First-principles data

Crystal  System  Method  Remark  Energy of the transition state relative to the neutral dangling bond alone, H2 in the gas and a hole at the valence edge of GaN [eV]  Energy of the final state relative to the neutral dangling bond alone, H2 in the gas and a hole at the valence edge of GaN [eV]
dangling bond of N3≡Ga• type near the GaN(0001)/Al$_2$SiO$_5$ interface  0.9 Å into the GaN from interface 1, the Ga face, (0001), of GaN against Al2SiO5, total charge +1, reaction: Ga-H + H on an anion → bare Ga + H2  HISS  one path at one site in one model; not checked against measurements  -2.74  -2.96